With DD-r2SCANH with spin-orbit coupling, we obtain for Ca3CdO4 (space group Cmmm) a calculated electronic band gap of 5.44 eV.
With r2SCAN+U, we obtain for MgNi4O8 (space group #160) a K_0 of 146 GPa.
Calculations on Zn2SnSiP4 (space group I-4) with DFT-r2SCAN yield a r2SCAN electronic dielectric constant of 9.91.
Calculations on pyrochlore Dy2Zr2O7 with DFT-HSE06 yield a theoretical density of 7.18 g/cm3 and an energy above the lowest-energy combination of other phases of 51 meV per atom. When Dy2Zr2O7 (fluorite, Fm-3m) is measured, the density is 7.273 g/cm³ (theoretical full density).
Calculations on the NiPdSn4(101) surface (space group #123) (spin polarization neglected) with DFT-r2SCAN yield a surface energy σ of 0.60 J m-2.
Calculations on SrMg2As2 (space group P-3m1) with DFT-r2SCAN yield an enthalpy of formation of -1.16 eV per atom.
With DFT-r2SCAN, we obtain for zirconium thallium carbide (space group #194) a mean atomic volume of 18.6 Å^3/atom.
With G0W0 from r2SCAN, we obtain for AlB (space group #166) a G0W0 quasiparticle lifetime of electrons 2 eV above the Fermi level of 13.8 fs, a G₀W₀ IMFP for 2 eV electrons of 19.3 nm, a G₀W₀ IMFP for 5 eV electrons of 4.0 nm, a quasihole lifetime at 2 eV from one-shot GW of 13.3 fs and a G0W0 hole inelastic mean free path at 2 eV of 15.1 nm.
Calculations on Ti5MoN6 (space group #12) with DFT-r2SCAN yield an elastic shear modulus of 181 GPa and a Young's modulus E of 454 GPa.
With r2SCAN+U, we obtain for CuNiMnO4 (space group #91) a max. atomic moment of 2.66 Bohr magnetons, a spontaneous magnetization of 0.66 T and a min(E_non-FM) − E_FM of 4 meV per magnetic atom.
Calculations on ordered ZrSe0.5S2.5 (space group #6) with r2SCAN+rVV10 yield a mean atomic volume of 21.6 Å^3/atom.
Calculations on NaInTe2 (space group I4/mcm) with r2SCAN+rVV10 yield a theoretical density of 5.29 g/cm3, an energy above the lowest-energy combination of other phases of -20 meV per atom and a cohesive energy of the solid of 2.93 eV per atom.
With DFT-r2SCAN, we obtain for Dy2Cr2C3 (space group C2/m) a photon-energy span of the hyperbolic band of 0.00 eV, a CIE 1976 a,b chroma of 1, a L* colour parameter of 69.9, a colour coordinate a* of 1, a b* of 0.0 and a minimum plasma frequency over polarization directions of 1.61 eV.
With DFT-r2SCAN, we obtain for MAB phase manganese aluminium boride a theoretical density of 5.49 g/cm3, a cohesive energy of the solid of 4.88 eV per atom and a total density of states (TDOS) at E_F of 0.36 per eV per atom.
With DFT-HSE06, we obtain for Al5Sb3Te3 (space group #25) a magnetization M of 0.00 μB/atom.
Calculations on AgZn2InS4 (space group #121) with an optimally tuned hybrid (PBE-based, with a spin-orbit correction) yield a calculated direct–fundamental bandgap difference (optimally tuned hybrid functional) of 0.00 eV.